First-principles data

HSE06 hybrid DFT predicts that Mg2GdAg (I4/mmm, #139) (at 3 GPa) has a mean atomic volume of 21.2 Å³/atom.